DFT results

Within MACE-MPA-0 (machine-learned potential), a two-dimensional structure of Pd5AlI2 (εyy = +1.5%, other strain components zero, y in-plane and ⊥ shortest lattice vector) is found to have a strain energy of 1.040 meV atom⁻¹ and an in-plane uniaxial stress (+ tensile, − compressive) of 1.051 N/m.
Within r2SCAN, Cu4In3AlO8 (P2/m) (+1% uniaxial strain along [001], other dimensions held) (remark: doubtful) is found to have a harmonic mean of the directional hole effective masses of 3.214 m₀.
CuAgI2 (P-4m2) was studied in MS2, where its theoretical min. direct gap equals 1.290 eV.
zinc-blende tin carbide (F-43m) was studied in WC, where its K0 equals 122 GPa.
InB3N4 (Pmm2) was studied in LDA, where its formation energy per atom equals -0.50 eV/atom.
YNi2Al3 (P6/mmm) (biaxial ε∥ = -3%, (11-20) plane) was studied in PBEsol, where its strain energy equals 23.25 meV atom⁻¹ and its average in-plane normal stress (+ tensile, − compressive) equals -8.184 GPa.
Within PBE, Sc2InN3 (Immm) is found to have a shear modulus (VRH average) of 117.5 GPa, an E_VRH of 289.3 GPa, a Poisson's ratio νH in the Hill approximation of 0.231, a polycrystalline longitudinal sound velocity of 7.726 km/s and a S-wave velocity of the polycrystalline material of 4.568 km/s.
WMo2VSe8 (Pm) was studied in optB88-vdW (remark: doubtful: it includes the strain energy of another functional's geometry), where its formation energy per atom equals -0.59 eV/atom.
Within r2SCAN, GaAlSb2 (P-4m2) is found to have a theoretical min. direct gap of 1.081 eV.
Li2TaNbS6 (R3) ((0001) in-plane biaxial strain of +2%, no out-of-plane cell relaxation) was studied in HSE06@PBE, where its theoretical bandgap equals 1.89 eV.
indium monosulfide (InS) (P63mc) was studied in SCAN (remark: doubtful), where its DOS near EF (about ±0.2 eV) equals 0.482 states/eV per atom and its mean Fermi speed equals 5.406 10⁵ m/s.
wurtzite aluminum antimonide (P63mc) (biaxial ε∥ = +1%, (10-10) plane) was studied in PBEsol, where its strain energy equals 1.756 meV atom⁻¹ and its average in-plane normal stress (+ tensile, − compressive) equals 1.073 GPa.
2H-zinc sulfide (biaxial ε∥ = -0.5%, (0001) plane) was studied in HSE06@PBE, where its theoretical bandgap equals 3.23 eV. As measured, unstrained ZnS (2H, P63mc) has a band gap of 3.91 eV (2 K, gap at Gamma).
Mg2Hg2S3Se (P3m1) was studied in SevenNet-l3i5 (machine-learned potential), where its elastic constant C44 equals 13.82 GPa.
HfZrC2 (P4/mmm) was studied in PBE, where its elastic constant C33 equals 490.4 GPa, its elastic constant C44 equals 161.3 GPa, its Poisson's ratio νH in the Hill approximation equals 0.202, its polycrystalline longitudinal sound velocity equals 6.971 km/s, its S-wave velocity of the polycrystalline material equals 4.261 km/s and its Debye temperature ΘD from the average sound velocity equals 598.7 K.
Within PBEsol, IrPd2NiGe2 (P-4m2) (+1.6% [001] uniaxial strain) is found to have a DOS near EF (about ±0.2 eV) of 0.387 states/eV per atom.